Calculated properties

trigonal NaCs2Cl3 [P-3m1, no. 164] by GW (G0W0 from PBE) -> calculated band gap 7.37 eV